With DFT (PBE), we obtain for Hf₂HF [P-4m2, no. 115] (under an applied pressure of 6 GPa) a cell parameter a of 3.213 Å, a mass density of 11.53 g cm⁻³, an average nearest-neighbour interatomic distance of 2.018 Å and a mean distance d_avg of the 2 nearest atoms from the Hf site of 1.955 Å.

Calculations on GaScYN₃ [P3m1, no. 156] (uniaxial strain ε = +2% along [11-20]) with DFT (PBEsol) yield a cell parameter a of 3.223 Å, a lattice constant c of 7.686 Å, a mass density of 5.812 g cm⁻³, an average nearest-neighbour interatomic distance of 2.181 Å, a shortest Ga–X distance (X in the first shell) of 2.098 Å and a d_max from Ga to its first coordination shell of 2.300 Å.

Calculations on SnGe₂SiO₈ [P3, no. 143] with DFT (PBEsol) yield a cell parameter a of 5.227 Å, a lattice constant c of 9.354 Å, a mass density of 3.152 g cm⁻³ and an average nearest-neighbour interatomic distance of 1.704 Å.

With DFT (PBE), we obtain for NiPtGe₂ [Pmc2₁, no. 26] (ε_biax = -1.2% in the (001) plane) a cell parameter a of 3.564 Å, a lattice parameter b of 6.001 Å, a lattice constant c of 5.669 Å, a mass density of 10.93 g cm⁻³, an average nearest-neighbour interatomic distance of 2.423 Å and a shortest Ni–X distance (X in the first shell) of 2.405 Å.

With DFT (PBE), we obtain for LiCaCu4 [Cmmm] (+0.5% biaxial strain in the (100) plane) a cell parameter a of 5.016 Å, a lattice parameter b of 9.297 Å, a lattice constant c of 4.195 Å, a mass density of 5.113 g cm⁻³, an average nearest-neighbour interatomic distance of 2.601 Å and a shortest Cu–X distance (X in the first shell) of 2.508 Å.

With DFT (PBEsol), we obtain for SnZnCdO₄ [Imma, no. 74] (uniaxial strain ε = -1.5% along [100]) a cell parameter a of 6.078 Å, a lattice parameter b of 6.427 Å, a lattice constant c of 9.133 Å, a mass density of 6.712 g cm⁻³, an average nearest-neighbour interatomic distance of 2.051 Å and a shortest Zn–X distance (X in the first shell) of 1.975 Å.

With DFT (PBEsol), we obtain for AlGaN₂ [P3m1, no. 156] (uniaxial strain ε = +3% along [0001]) a cell parameter a of 3.130 Å, a lattice constant c of 5.248 Å, a mass density of 4.652 g cm⁻³, an average nearest-neighbour interatomic distance of 1.922 Å, a shortest N–X distance (X in the first shell) of 1.910 Å and a d_max from N to its first coordination shell of 1.992 Å.

Calculations on NbTa₃O₁₀ [Pm, no. 6] (ε_biax = +1.5% in the (100) plane) with DFT (PBEsol) yield a cell parameter a of 3.802 Å, a lattice parameter b of 3.919 Å, a lattice constant c of 13.21 Å, a mass density of 6.712 g cm⁻³, an average nearest-neighbour interatomic distance of 1.943 Å and a shortest Nb–X distance (X in the first shell) of 1.896 Å.

With DFT (PBE), we obtain for Ga₂Fe₁₅Y₂ [R-3m, no. 166] a cell parameter a of 8.385 Å and a lattice constant c of 12.49 Å.

With DFT (PBEsol), we obtain for In₂MgLi [F-43m, no. 216] (under an applied pressure of 3 GPa) a cell parameter a of 6.892 Å, a mass density of 5.294 g cm⁻³, an average nearest-neighbour interatomic distance of 2.984 Å, a shortest Mg–X distance (X in the first shell) of 2.984 Å, a d_max from Mg to its first coordination shell of 2.984 Å and a relative volume variation of -6.626 %.

Calculations on HfTi2SiO8 [Pmmm] (at 7.5 GPa) with DFT (r2SCAN) yield a cell parameter a of 2.941 Å, a lattice parameter b of 6.391 Å, a lattice constant c of 6.436 Å, a mass density of 5.907 g cm⁻³ and an average nearest-neighbour interatomic distance of 1.884 Å.

With DFT (PBE), we obtain for NiPdPt₂Si₄ [Pm, no. 6] a cell parameter a of 5.505 Å, a lattice parameter b of 3.544 Å, a lattice constant c of 5.952 Å, a mass density of 9.546 g cm⁻³, an average nearest-neighbour interatomic distance of 2.392 Å and an angle β between the conventional lattice vectors a and c of 90.26 deg.

With DFT (PBE), we obtain for dipalladium silicide (Pd₂Si) [P6₃/mmc, no. 194] (under an applied pressure of 6 GPa) a cell parameter a of 4.174 Å, a lattice constant c of 5.560 Å, a mass density of 9.539 g cm⁻³, an average nearest-neighbour interatomic distance of 2.533 Å and a mean distance d_avg of the 11 nearest atoms from the Si site of 2.680 Å. Measurements on Pd2Si (hexagonal, large cell, P-62m) at ambient pressure find a density of 9.46 g/cm³.

With DFT (r2SCAN), we obtain for GeSi₂C₂Sn [Imm2, no. 44] (under an applied pressure of 6 GPa) a cell parameter a of 3.163 Å, a lattice parameter b of 3.514 Å, a lattice constant c of 15.59 Å, a mass density of 5.205 g cm⁻³, an average nearest-neighbour interatomic distance of 1.996 Å and a shortest C–X distance (X in the first shell) of 1.880 Å.

With DFT (PBEsol), we obtain for GaAlInScN₄ [Imma, no. 74] (ε_biax = +1.6% in the (010) plane) a cell parameter a of 6.235 Å, a lattice parameter b of 6.175 Å, a lattice constant c of 8.817 Å, a mass density of 6.115 g cm⁻³, an average nearest-neighbour interatomic distance of 2.149 Å and a shortest In–X distance (X in the first shell) of 2.293 Å.

Calculations on PdTe2 [P-3m1] (+1.2% biaxial strain in the (0001) plane) with DFT (PBEsol) yield a cell parameter a of 4.087 Å, a lattice constant c of 5.002 Å, a mass density of 8.298 g cm⁻³, an average nearest-neighbour interatomic distance of 2.708 Å, a shortest Pd–X distance (X in the first shell) of 2.708 Å and a d_max from Pd to its first coordination shell of 2.708 Å. Experiment gives unstrained PdTe2 (CdI2 type (C6), P-3m1) a = 4.03, c = 5.12 Å. Experiment gives unstrained PdTe2 (CdI2 type, P-3m1) a density of 8.29 g/cm³ (polycrystal).

With DFT (PBE), we obtain for Li₇AuO₄ [R-3m, no. 166] (under an applied pressure of 8 GPa) a cell parameter a of 5.850 Å, a lattice constant c of 13.84 Å, a mass density of 3.760 g cm⁻³, an average nearest-neighbour interatomic distance of 1.760 Å, a shortest Au–X distance (X in the first shell) of 2.014 Å and a d_max from Au to its first coordination shell of 2.014 Å.

With PBE+D3(BJ), we obtain for In6TeSSe4 [Cm] (-2.4% biaxial strain in the (001) plane) a cell parameter a of 11.59 Å, a lattice parameter b of 4.054 Å, a lattice constant c of 14.41 Å, a mass density of 6.091 g cm⁻³, an average nearest-neighbour interatomic distance of 2.672 Å and a shortest S–X distance (X in the first shell) of 2.576 Å.

Calculations on NbFeSn₂O₆ [Pmm2, no. 25] (uniaxial strain ε = +1.6% along [010]) with rev-vdW-DF2 yield a cell parameter a of 3.818 Å, a lattice parameter b of 7.921 Å, a lattice constant c of 4.566 Å, a mass density of 5.798 g cm⁻³, an average nearest-neighbour interatomic distance of 1.966 Å and a shortest Sn–X distance (X in the first shell) of 2.216 Å.

With DFT (r2SCAN), we obtain for Sn₂Si₅Ge [P3m1, no. 156] a cell parameter a of 4.057 Å, a lattice constant c of 13.38 Å, a mass density of 3.922 g cm⁻³, an average nearest-neighbour interatomic distance of 2.450 Å, a shortest Si–X distance (X in the first shell) of 2.382 Å and a d_max from Si to its first coordination shell of 2.600 Å.

Calculations on WTaC₂ [R-3m, no. 166] (uniaxial strain ε = +3.6% along [0001]) with DFT (PBE) yield a cell parameter a of 3.103 Å, a lattice constant c of 15.86 Å, a mass density of 14.65 g cm⁻³, an average nearest-neighbour interatomic distance of 2.220 Å, a shortest Ta–X distance (X in the first shell) of 2.238 Å and a d_max from Ta to its first coordination shell of 2.238 Å.

With DFT (PBE), we obtain for Na₂Cs₂Sb₂O₅ [Cm, no. 8] (ε_biax = +1% in the (010) plane) a cell parameter a of 10.77 Å, a lattice parameter b of 6.801 Å, a lattice constant c of 7.905 Å, a mass density of 3.648 g cm⁻³, an average nearest-neighbour interatomic distance of 2.198 Å and a shortest O–X distance (X in the first shell) of 1.931 Å.

Calculations on Ti₄SiC [Imma, no. 74] with DFT (PBEsol) yield a cell parameter a of 5.997 Å, a lattice parameter b of 6.315 Å, a lattice constant c of 9.632 Å, a mass density of 4.217 g cm⁻³ and an average nearest-neighbour interatomic distance of 2.179 Å.

With DFT (PBEsol), we obtain for Ge2SiN4 [R3m] a cell parameter a of 5.709 Å, a lattice constant c of 13.97 Å, a mass density of 5.796 g cm⁻³ and an average nearest-neighbour interatomic distance of 1.866 Å.

Calculations on Sn₂Au₃Co₃ [P-6m2, no. 187] with DFT (PBEsol) yield a cell parameter a of 5.795 Å, a lattice constant c of 4.289 Å, a mass density of 13.38 g cm⁻³, an average nearest-neighbour interatomic distance of 2.700 Å, a shortest Sn–X distance (X in the first shell) of 2.660 Å and a d_max from Sn to its first coordination shell of 2.899 Å.

With DFT (r2SCAN), we obtain for NbTaC₂ [P4/mmm, no. 123] (under an applied pressure of 2.5 GPa) a cell parameter a of 3.156 Å, a lattice constant c of 4.463 Å, a mass density of 11.13 g cm⁻³, an average nearest-neighbour interatomic distance of 2.231 Å, a shortest C–X distance (X in the first shell) of 2.231 Å and a d_max from C to its first coordination shell of 2.232 Å.

Calculations on ReMoS₂Se₂ [Pm, no. 6] with PBE+D3(BJ) yield a cell parameter a of 5.619 Å, a lattice parameter b of 3.147 Å, a lattice constant c of 12.55 Å, a mass density of 7.550 g cm⁻³, an average nearest-neighbour interatomic distance of 2.432 Å and an angle β between the conventional lattice vectors a and c of 91.16 deg.

With DFT (PBE), we obtain for WHfO₄ [Pc, no. 7] (ε_biax = -2.25% in the (100) plane) a cell parameter a of 5.320 Å, a lattice parameter b of 4.818 Å, a lattice constant c of 5.395 Å, a mass density of 10.34 g cm⁻³, an average nearest-neighbour interatomic distance of 1.988 Å and a shortest Hf–X distance (X in the first shell) of 2.020 Å.

With DFT (r2SCAN), we obtain for antifluorite dimagnesium stannide [Fm-3m, no. 225] a cell parameter a of 6.750 Å, a mass density of 3.614 g cm⁻³ and an average nearest-neighbour interatomic distance of 2.923 Å. In the lab, it shows a = 6.763 Å (fluorite type) and a density of 3.53 g/cm³ (antifluorite).

With DFT (LDA), we obtain for hafnium(IV) silicate (HfSiO₄) [Cmmm, no. 65] a cell parameter a of 6.294 Å, a lattice parameter b of 6.456 Å, a lattice constant c of 2.927 Å, a mass density of 7.555 g cm⁻³ and an average nearest-neighbour interatomic distance of 1.836 Å. In experiments on HfSiO4 (hafnon, I41/amd), the density is 6.97 g/cm³ (calculated from X-ray cell, synthetic).

Calculations on NiPt₂Co [Cm, no. 8] (uniaxial strain ε = -1% along [100]) with DFT (PBEsol) yield a cell parameter a of 8.704 Å, a lattice parameter b of 2.672 Å, a lattice constant c of 4.523 Å, a mass density of 16.33 g cm⁻³, an average nearest-neighbour interatomic distance of 2.568 Å and a shortest Co–X distance (X in the first shell) of 2.566 Å.

Calculations on InSc₄N₅ [C2/m, no. 12] (ε_biax = -1.6% in the (001) plane) with DFT (PBE) yield a cell parameter a of 10.49 Å, a lattice parameter b of 3.179 Å, a lattice constant c of 7.902 Å, a mass density of 5.229 g cm⁻³, an average nearest-neighbour interatomic distance of 2.219 Å and a shortest N–X distance (X in the first shell) of 2.197 Å.